trigonal Al3Cu2 (space group P-3m1, trigonal), freestanding (11-20) thin film (t = 0.2 nm), number of atomic layers N = 1 by RPBE on rescaled r2SCAN geometries (remark: not checked against measurements) -> excess energy with respect to bulk at 0 K 0.853 eV per atom, energy relative to bulk, normalised to the nominal surface area (T = 0 K) 0.93 J m⁻²
cubic zinc-blende ZnO with 4.17% of the cations substituted by Li and 4.17% by B, 0 GPa, Zn44Li2B2O48 quasirandom supercell, single configuration by DFT-PBEsol (remark: not checked against measurements) -> energy relative to the wurtzite phase 16.1 meV per formula unit
atomic iodine adsorbed on the Rh(111) surface with 1.9 preadsorbed acetylacetonate ligands per nm², 1.57 nm² cell, acac: acetylacetonate by optB88-vdW//rev-vdW-DF2 (remark: the same calculation in rev-vdW-DF2 missed its lab check on clean surfaces; the clean surface's cell may differ in width) -> change in adsorbate binding energy from the clean surface (positive = weakened, negative = strengthened) -0.01 eV
isolated slab with 3 metal-atom layers built from bulk non-polar Pbcn HfO2 in the (011) orientation, indexed with a = 4.9 Å, b = 5.7 Å, c = 5.2 Å, no adsorbates by HSE06 on r2SCAN+rVV10 geometries (remark: not checked against measurements; it may have no barrier to the lower form; only metastable; the k-mesh can miss a band edge) -> EA (bulk band edge, higher-vacuum-level surface) 1.38 eV, bulk-referenced electron affinity (lower-vacuum-level side) 1.23 eV